DFT results

1. MgCdZn4Se2Te4 (#21): r²SCAN unit cell dimension a 6.075 Å, cell parameter along the b axis 18.42 Å, lattice constant c 6.074 Å, ρ 5.210 g/cm^3, mean NN distance 2.600 Å, shortest Zn nearest-neighbour distance 2.517 Å